Computed values

Q: What does r²SCAN give for a neutral S vacancy defect (v_S) in zirconium carbosulfide MAX phase (P6₃/mmc) (32 atoms/cell)?
A: The density of electronic states g(E) within roughly 0.4 eV on either side of the Fermi level is 0.272 states/eV per atom.

Q: What does MS2 give for a neutral Ta antisite on the Nb site (Ta_Nb) in ordered Ta₀.₇₅Nb₀.₂₅C (P6̄m2) (32 atoms/cell)?
A: The density of electronic states g(E) within roughly 0.4 eV on either side of the Fermi level is 0.384 states/eV per atom.

Q: What does GGA-PBE give for a Zn atom occupying an Ag lattice site (Zn_Ag) in AgAl₆ (C2/m) (1 of 4 replaced) (remark: doubtful)?
A: The density of electronic states g(E) within roughly 0.4 eV on either side of the Fermi level is 0.368 states/eV per atom.

Task: estimate the r2SCAN+rVV10 result for Mn₃PtNi₂Sb₃ (P3m1).
Answer: density of electronic states g(E) within roughly 0.4 eV on either side of the Fermi level 0.274 states/eV per atom, spin polarization P close to the Fermi level 55.18 % and largest single-site spin moment (m_max) 3.893 μ_B